Calculated properties

Q: What does DFT-PBE give for Sr2HfZrO6 (No. 87)?
A: The average volume per atom is 14.1 Å³/atom.

Q: What does DFT-PBEsol give for ordered Ga0.5Al0.5Ru (No. 225) (remark: without LO-TO splitting)?
A: The highest phonon wavenumber at q = 0 (without LO–TO splitting) is 323 cm^-1.

Q: What does DFT-PBE give for Al3GaS6 (R3) (+0.75% uniaxial strain along [0001])?
A: The average volume per atom is 17.9 Å³/atom.

Task: estimate the DFT-PBE result for ordered Hf0.5Ti0.5N (No. 59) (remark: doubtful).
Answer: density of states at the Fermi energy 0.364 states/eV per atom